Computed values

crystal, space group, system, functional, remark, ΔE_f [eV]
ScAu4Zn3, "P4/mmm, tetragonal", "neutral Sc antisite on the Au site, 32-site supercell, all Δμ = 0 relative to the elemental phases", hybrid DFT (HSE06), doubtful: it includes the strain energy of another functional's geometry, 0.12
Au6AgSn5, "Pm, monoclinic", "neutral Sn vacancy (site 1 of 5), 24-site supercell, all Δμ = 0 relative to the elemental phases", PET-OMat-S (machine-learned potential), -, 0.99